Calculated properties

bare copper(111), tricarbonyl(trimethylenemethane)ruthenium adsorbed on a full inhibitor layer of pyridine (bound by pyridine → C5H4N* + ½ H2; 4.7 per nm²), 1.48 nm² cell
functional: transition-state theory on r²SCAN+rVV10
remark: not checked against measurements; with estimated vibrations
log10(k_des/s⁻¹) for molecular desorption at 150 °C: 12.9

bare tungsten(110), HfCl4 adsorbed on a full inhibitor layer of butylphosphonic acid (bound by BuPO3H2 → PC4H10O3* + ½ H2; 5.4 per nm²), 1.48 nm² cell
functional: transition-state theory on optB88-vdW//r²SCAN+rVV10
remark: not checked against measurements; the reference layer relaxed to a lower form; with estimated vibrations
log10(k_des/s⁻¹) for molecular desorption at 150 °C: 10.9
log10(k_des/s⁻¹) for molecular desorption at 250 °C: 12.0
log10(k_des/s⁻¹) for molecular desorption at 350 °C: 12.7

amorphous SiO2 with 4.1 OH/nm², (2,4-dimethylpentadienyl)(ethylcyclopentadienyl)ruthenium adsorbed on a full inhibitor layer of butylphosphonic acid (bound by BuPO3H2 + OH* → PC4H10O3* + H2O; 3.4 per nm²), 1.45 nm² cell
functional: transition-state theory on rev-vdW-DF2//r²SCAN+rVV10
remark: not checked against measurements; one patch of a glass that a learned potential made; the slab has a lower form; with estimated vibrations
log10(k_des/s⁻¹) for molecular desorption at 150 °C: 11.7

bare ruthenium(0001), tetrakis(dimethylamido)hafnium adsorbed on a full inhibitor layer of 3-hexyne (bound by hexyne → C6H9* + ½ H2; 3.2 per nm²), less one molecule per cell,, 1.57 nm² cell
functional: transition-state theory on optB88-vdW//r²SCAN+rVV10
remark: not checked against measurements; a better pose may have been missed; with estimated vibrations
log10(k_des/s⁻¹) for molecular desorption at 150 °C: 10.4
log10(k_des/s⁻¹) for molecular desorption at 250 °C: 12.1

amorphous Al2O3 with 7.2 OH/nm², tricarbonyl(trimethylenemethane)ruthenium adsorbed on a full inhibitor layer of acetylacetone (enol) (bound by Hacac + OH* → C5H7O2* + H2O; 3.6 per nm²), 1.11 nm² cell
functional: transition-state theory on optB88-vdW//r²SCAN+rVV10
remark: not checked against measurements; one patch of a glass that a learned potential made; the slab has a lower form; with estimated vibrations
log10(k_des/s⁻¹) for molecular desorption at 150 °C: 10.2
log10(k_des/s⁻¹) for molecular desorption at 250 °C: 11.7
log10(k_des/s⁻¹) for molecular desorption at 350 °C: 12.6

β-Si3N4(0001) with 6.0 OH and 6.0 NH per nm², carrying the product of O-H* + MoO2(acac)2 → O-MoO2(acac)* + Hacac, H2 adsorbed, 1.50 nm² cell
functional: transition-state theory on rev-vdW-DF2//r²SCAN+rVV10
remark: not checked against measurements; the slab has a lower form
log10(k_des/s⁻¹) for molecular desorption at 150 °C: 12.7
log10(k_des/s⁻¹) for molecular desorption at 250 °C: 12.6
log10(k_des/s⁻¹) for molecular desorption at 350 °C: 12.5
log10(k_des/s⁻¹) for molecular desorption at 450 °C: 12.4

bare molybdenum(110), Mo(CO)6 adsorbed on a full inhibitor layer of butylphosphonic acid (bound by BuPO3H2 → PC4H10O3* + ½ H2; 5.9 per nm²), less one molecule per cell,, 1.54 nm² cell
functional: transition-state theory on r²SCAN+rVV10
remark: not checked against measurements; the reference layer relaxed to a lower form; with estimated vibrations
log10(k_des/s⁻¹) for molecular desorption at 150 °C: 12.5

amorphous HfO2 with 6.7 OH/nm², tetrakis(ethylmethylamido)hafnium adsorbed on a full inhibitor layer of (dimethylamino)trimethylsilane (bound by SiMe3(NMe2) + H* → SiC3H9* + C2H7N; 2.5 per nm²), 1.19 nm² cell
functional: transition-state theory on rev-vdW-DF2//r²SCAN+rVV10
remark: not checked against measurements; one patch of a glass that a learned potential made; with estimated vibrations
log10(k_des/s⁻¹) for molecular desorption at 150 °C: 12.2

bare TiN(100), tricarbonyl(trimethylenemethane)ruthenium adsorbed on a full inhibitor layer of trimethoxy(propyl)silane (bound by Si(nPr)(OMe)3 → SiC5H13O2* + CH3O*; 1.7 per nm²), 1.78 nm² cell
functional: transition-state theory on optB88-vdW//r²SCAN+rVV10
remark: not checked against measurements; its electronic state is in doubt; with estimated vibrations
log10(k_des/s⁻¹) for molecular desorption at 150 °C: 11.3
log10(k_des/s⁻¹) for molecular desorption at 250 °C: 12.5

non-crystalline Ta2O5 with 4.7 OH nm⁻², on which O-H* + MoF6 → O-MoF5* + HF has taken place, H2 adsorbed, 1.27 nm² cell
functional: transition-state theory on rev-vdW-DF2//r²SCAN+rVV10
remark: not checked against measurements; one patch of a glass that a learned potential made; the precursor's own reaction is doubtful; the slab has a lower form
log10(k_des/s⁻¹) for molecular desorption at 150 °C: 12.9
log10(k_des/s⁻¹) for molecular desorption at 250 °C: 12.9
log10(k_des/s⁻¹) for molecular desorption at 350 °C: 12.9
log10(k_des/s⁻¹) for molecular desorption at 450 °C: 12.8